| crystal | space group | method | net spin moment [μB per atom] |
|---|---|---|---|
| Ba2Mg2RuO2 | I4/mmm, No. 139 | r2SCAN+rVV10 | 0.00 |